Simulation summary

V_O–N complex near the a-Al2O3/a-InGaZnO4 interface, 1.2 Å into the amorphous Al2O3 from interface 1
functional: HSE06 hybrid DFT
remark: one site in one model; the glass itself may hold the carrier; includes a wider rearrangement of the stack; this method missed its lab check
Et − Ev (+2/0), a-InGaZnO4: 1.84 eV